Computed values

1. GeSe (space group P63/mmc): r2SCAN (remark: doubtful: it includes the strain energy of another functional's geometry) energy difference ΔE vs. the rock salt (B1) structure 82.96 meV per atom
2. zinc blende CdTe: PET-OMat-S (machine-learned potential) energy difference ΔE vs. the rock salt (B1) structure -176.8 meV per atom
3. wurtzite AlN (space group P63mc): PET-MAD-S 1.6 (machine-learned potential) energy difference ΔE vs. the rock salt (B1) structure -157.6 meV per atom
4. alpha-GeTe (space group R3m): PBEsol energy difference ΔE vs. the rock salt (B1) structure -8.70 meV per atom
5. GeS (space group P63mc): vdW-DF-C09 energy difference ΔE vs. the rock salt (B1) structure 215.8 meV per atom
6. zinc blende VN: GFN1-xTB (tight binding) energy difference ΔE vs. the rock salt (B1) structure 399.6 meV per atom
7. ScN (space group P63/mmc): r2SCAN (remark: doubtful: it includes the strain energy of another functional's geometry) energy difference ΔE vs. the rock salt (B1) structure 347.4 meV per atom
8. wurtzite LiBr: TPSS (remark: doubtful: it includes the strain energy of another functional's geometry) energy difference ΔE vs. the rock salt (B1) structure -3.44 meV per atom
9. SnTe (space group F-43m): MS2 (remark: doubtful: it includes the strain energy of another functional's geometry) energy difference ΔE vs. the rock salt (B1) structure 374.1 meV per atom
10. LaAs (space group F-43m): PET-OMAD-S (machine-learned potential) energy difference ΔE vs. the rock salt (B1) structure 510.4 meV per atom
11. LiCl (space group Pm-3m): PET-OMAD-S (machine-learned potential) energy difference ΔE vs. the rock salt (B1) structure 275.1 meV per atom
12. zinc blende KCl: PET-OMAD-S (machine-learned potential) energy difference ΔE vs. the rock salt (B1) structure 113.9 meV per atom
13. h-MgO (space group P63/mmc): RPBE energy difference ΔE vs. the rock salt (B1) structure 52.75 meV per atom
14. NaI (space group I41/amd): LDA (VWN) (remark: doubtful: it includes the strain energy of another functional's geometry) energy difference ΔE vs. the rock salt (B1) structure 145.2 meV per atom
15. AgCl (space group P63mc): PBE energy difference ΔE vs. the rock salt (B1) structure -27.52 meV per atom